{"compound": "In2TeSe", "space_group": "P-6m2", "method": "r2SCAN+D3(BJ)", "formation energy [eV/atom]": -0.54}
{"compound": "GaLuSc6O", "space_group": "F-43m", "method": "GGA-PBEsol", "formation energy [eV/atom]": -0.76}
{"compound": "PdPt3Se8", "space_group": "R-3m", "method": "rev-vdW-DF2", "formation energy [eV/atom]": -0.32}
{"compound": "AuSmO3", "space_group": "Pm-3m", "method": "GGA-PBEsol", "formation energy [eV/atom]": -1.29}
{"compound": "MoTaTi2C3", "space_group": "P-1", "system": "P-1-type order, 60% pairs of dissimilar atoms", "method": "GGA-PBEsol", "formation energy [eV/atom]": -0.70}
{"compound": "In4CuAg2", "space_group": "C2/m", "method": "PET-OMat-S (machine-learned potential)", "formation energy [eV/atom]": -0.01}
{"compound": "NiCuRb2F6", "space_group": "Fm-3m", "method": "GGA-PBEsol", "remark": "doubtful", "formation energy [eV/atom]": -2.12}
{"compound": "In2Ag3", "space_group": "P-3m1", "method": "MS0", "formation energy [eV/atom]": -0.07}
{"compound": "Si8H19AlCl2N2", "space_group": "P21", "method": "vdW-DF3-opt2", "remark": "doubtful: it includes the strain energy of another functional's geometry", "formation energy [eV/atom]": -0.24}
{"compound": "Ga6Al2Se5S3", "space_group": "P3m1", "method": "rev-vdW-DF2", "formation energy [eV/atom]": -0.68}
{"compound": "Ag14NiCo", "space_group": "Cmmm", "method": "LDA", "remark": "doubtful: it includes the strain energy of another functional's geometry", "formation energy [eV/atom]": 0.14}
{"compound": "Ni3Co2", "space_group": "I4/mmm", "method": "vdW-DF-cx", "remark": "doubtful: it includes the strain energy of another functional's geometry", "formation energy [eV/atom]": 0.00}
{"compound": "Ta4C3P", "space_group": "R-3m", "method": "r2SCAN+SOC", "formation energy [eV/atom]": -0.68}
{"compound": "ZnFeBa2N", "space_group": "P4/mmm", "method": "r²SCAN", "remark": "not the ground state; doubtful", "formation energy [eV/atom]": -0.16}
{"compound": "WNb3O6", "space_group": "R3", "method": "GGA-PBEsol", "formation energy [eV/atom]": -2.11}
{"compound": "Tl2AgMnTe4", "space_group": "I-42m", "method": "GGA-PBEsol", "formation energy [eV/atom]": -0.02}
{"compound": "SnGeBi4Se8", "system": "free-standing 2D crystal", "method": "GGA-PBEsol", "formation energy [eV/atom]": -0.32}
{"compound": "RhIr2CoY2", "space_group": "C2/m", "method": "r²SCAN", "formation energy [eV/atom]": -0.67}
{"compound": "W2MoHfSi4", "space_group": "Pmmm", "method": "r²SCAN", "formation energy [eV/atom]": 0.03}
{"compound": "Cr2SbTe6", "space_group": "P-31m", "method": "LDA", "formation energy [eV/atom]": -0.07}
{"compound": "SrTa2Sb2O11", "space_group": "Cm", "method": "MS-B86bl", "remark": "doubtful: it includes the strain energy of another functional's geometry", "formation energy [eV/atom]": -2.01}
{"compound": "SnZnTi6", "space_group": "P4/mmm", "method": "r²SCAN", "formation energy [eV/atom]": -0.21}
{"compound": "FeCaSrRaS6", "space_group": "F-43m", "method": "r2SCAN+rVV10", "formation energy [eV/atom]": -1.39}
{"compound": "Pb2SnSTe2", "space_group": "C2/m", "method": "MS0", "remark": "doubtful: it includes the strain energy of another functional's geometry", "formation energy [eV/atom]": -0.33}
{"compound": "Cs2O", "space_group": "Pnma", "lab value": "Cs2O (hexagonal, R-3m): formation enthalpy -346 kJ/mol (298 K)", "method": "SCAN", "formation energy [eV/atom]": -1.11}
{"compound": "Pd8PtBa3", "space_group": "R-3m", "method": "r²SCAN", "formation energy [eV/atom]": -0.55}
{"compound": "Co2MgGe", "space_group": "P4/mmm", "method": "MACE-MPA-0 (machine-learned potential)", "formation energy [eV/atom]": -0.11}
{"compound": "SnGeC10", "space_group": "P3m1", "method": "MS0", "formation energy [eV/atom]": 0.88}
{"compound": "CoFe3", "space_group": "Immm", "method": "r²SCAN", "formation energy [eV/atom]": -0.13}
{"compound": "In4Ni2LuY", "space_group": "Amm2", "method": "r²SCAN", "formation energy [eV/atom]": -0.51}
{"compound": "Li4H16Sb3PC4O12", "space_group": "P1", "method": "rVV10", "remark": "doubtful: the cell isn't fully relaxed", "formation energy [eV/atom]": -1.00}
{"compound": "Bi2Sr3S6", "space_group": "R-3m", "method": "r2SCAN+D3(BJ)", "formation energy [eV/atom]": -1.58}